crystal; symmetry; system; theory; remark; result
SiF2I2 on Si-terminated RhSi(011) (MnP prototype, axes b < a < c); -; -; detailed balance with unit sticking on r2SCAN+rVV10//rev-vdW-DF2; the same calculation in rev-vdW-DF2 missed its lab check on binding energies; "log10 of the rate constant for desorption in s⁻¹ at 200 °C 9.7; log10 of the rate constant for desorption in s⁻¹ at 300 °C 10.9; log10 of the rate constant for desorption in s⁻¹ at 400 °C 11.7"
protolytic cleavage of a ligand from IrF6 by (CH3)3CNH2 yielding Ir((CH3)3CNH)F5 and HF in the gas phase; -; -; ωB97X-D3(BJ); spin-contaminated; "newly formed Ir–N bond distance in product 1 1.94 Å; MBO(Ir–N) for the new bond in the first product 0.91; Ir Hirshfeld charge (first product) 0.68 e"
hydroxylated α-Al2O3(0001) (15.3 bridging OH/nm²); -; Br atom (bonded to 3 F, and to O of the surface) of intact adsorbed BrF3, coverage 0.73 per nm²; r2SCAN ΔSCF on r2SCAN+rVV10 geometries; "not checked against measurements; less sure, as electrons probably drifted into a level that the hole pulls down"; "Br 3d5/2 core-level shift with respect to Br bound to 3 F atoms in gaseous BrF3 -3.95 eV; core-hole screening part of the Br 3d5/2 CLS relative to Br coordinated to 3 F in an isolated BrF3 molecule -2.20 eV"
H2O* → OH* + H* on ethylbenzene-precovered Ru(0001) (1.3 molecules/nm²); -; 1.59 nm² cell, PhEt: ethylbenzene; harmonic transition-state theory on r2SCAN+rVV10//rev-vdW-DF2; "the same calculation in rev-vdW-DF2 missed its lab check on clean surfaces' barriers; any barrier to entering the layer is left out"; log10 of the probability of reaction per impinging gas molecule at 300 °C, provided the layer does not block it -1.3
zinc-blende GaP; F-43m; Mg on Ga's site, charge -1, no free-carrier scattering, 1e20 defects/cm³; HSE06 (partly with r2SCAN force constants) + T-matrix and Boltzmann transport; the same calculation in r2SCAN missed its lab check on dopants that give free carriers; lattice thermal conductivity κL at 300 K in the mass-only approximation for defect scattering 82.4 W m⁻¹ K⁻¹
amorphous In-Ga-Zn-O (In:Ga:Zn = 2:1:2); -; "O atom (bonded to 2 In, 1 Ga and 1 Zn; to 1 In, 1 Ga and 1 Zn without the defect; 3.12 Å from the defect) at an O vacancy holding one H (charge -1; as H on metal; the missing O was bonded to 2 Ga and 1 Zn; nearest metals Zn at 1.7 Å, Ga at 1.8 Å, Ga at 2.6 Å, Zn at 2.9 Å and In at 3.2 Å)"; DFT (r2SCAN); "such values missed their lab check; a learned potential made the glass; it may ionize in a larger cell; metals trap two of the electrons, and in HSE06 such forms are almost never as stable as charge +1; includes a lasting rearrangement of the glass"; "NQCC C_Q for ¹⁷O -2.67 MHz; quadrupolar asymmetry parameter ηQ 0.81"
gas-phase DEA channel TiCl(OH) + e⁻ → TiCl⁻ + OH; -; -; CCSD(T)//ωB97X-D3(BJ); not checked against measurements; thermochemical threshold at 0 K 4.20 eV
a-SiO_x with x = 1.5 (simulation cell: Si44O66); -; one H2O molecule, at one cell's bottleneck, in a ring of 8 Si and 6 O atoms, centred 2.11 Å from the nearest atom of the undisturbed glass, closest contact H to O 1.64 Å; transition-state theory on r2SCAN+rVV10; "not checked against measurements; the glass is a bond-switching model; may hold only below about 10^2 Pa; uncertain by an order of magnitude or more; a real film may be far more permeable"; decadic logarithm of the gas permeability coefficient in mol·m⁻¹·s⁻¹·Pa⁻¹ for that cell at infinite dilution and 25 °C -25.1